| formula | symmetry | functional | largest atomic moment [μB] | magnetisation [T] | size of the spin polarisation at Fermi level [%] | lead of parallel spins over the best other order [meV per magnetic atom] |
|---|---|---|---|---|---|---|
| V2La2Ge3 | Immm | DFT-r2SCAN | 1.64 | 0.00 | 0.00 | -5 |